With r²SCAN with a full core hole, we obtain for an O atom (neighbours Ga at 1.82 Å (which has 4 O), In at 2.08 Å (5 O), In at 2.18 Å (5 O)) in low-density amorphous InGaZnO4 (4.75 g/cm³) (quenched sample no. 1, free of defects, convolved with a 1 eV broadening function, energies calibrated on the observed peak of ZnO) (remark: such values missed their lab check; a learned potential made the glass) an onset of the O K-edge absorption (where the cross-section reaches 0.25 Mb) of 531.45 eV, a centroid of the O K-edge absorption (over 528 to 548 eV) of 538.61 eV, a peak energy of the O K-edge absorption (1st of 5 peaks) of 532.8 eV, a peak energy of the O K-edge absorption (2nd of 5 peaks) of 534.8 eV, a peak energy of the O K-edge absorption (3rd of 5 peaks) of 536.7 eV and a peak energy of the O K-edge absorption (4th of 5 peaks) of 538.6 eV.